First-principles data

Si(100)-(2×1), with one H on each dimer atom, surface Si atom (bonded to 3 Si, and to B of the adsorbate; level with the adsorbate-free surface's top heavy atom) beside the adsorbed product of the step Si-H* + B2H6 → Si-B2H5* + H2, coverage 0.85 per nm² by r2SCAN ΔSCF on r2SCAN+rVV10 geometries (remark: its lab check passed, but had no case like this; the product may have lower forms) -> BE(Si 2p3/2) relative to E_vac of the surface prior to adsorption (single-line experimental calibration) 103.87 eV, Si 2p3/2 CLS relative to the substrate component 0.02 eV, initial-state term of ΔEB(Si 2p3/2) relative to the substrate line -0.19 eV, final-state contribution to the Si 2p3/2 core-level shift relative to the substrate peak 0.21 eV